formula & symmetry & case & theory & remark & result \\
\hline
orthorhombic AgKO2 & Cmcm & - & PBEsol & - & highest zone-centre vibration of the computed cell 589.2 cm⁻¹ \\
Cu2CoCrO4 & C2/m & +2.4% biaxial strain in the (001) plane, other dimensions held & r2SCAN & doubtful: the run may have ended in a false, metastable or unconverged electronic or spin state & highest zone-centre vibration of the computed cell 716.2 cm⁻¹; largest spin moment on one atom 2.558 μB; energy relative to the unstrained cell 86.33 meV/atom; mean in-plane stress, positive in tension 0.154 GPa \\
orthorhombic BaCaSe4Sr2 & Cmmm & - & PBEsol & - & highest zone-centre vibration of the computed cell 196.7 cm⁻¹; energy of mixing from Ba3CaSe4 and Sr3CaSe4 in the Cmmm structure -3.214 meV/atom; hole mass (harmonic mean over directions) 0.408 m_e; shear modulus (Hill average) 27.89 GPa; Young's modulus (Hill average) 69.44 GPa; Poisson's ratio (Hill average) 0.245 \\
triclinic Ba4S5Se3Si2 & P1 & - & r²SCAN+D3(BJ)-ATM & - & highest zone-centre vibration of the computed cell 532.3 cm⁻¹ \\